The (100) surface of HfSnO4 (Cmmm) (13.4 Å film) was studied in PBEsol, where its EA equals 5.9 eV.